Simulation summary

- Co2Ni2PdPt5Cu6 [#1]: DFT-r2SCAN mean bond length at the Pd site for 12-fold coordination 2.697 Å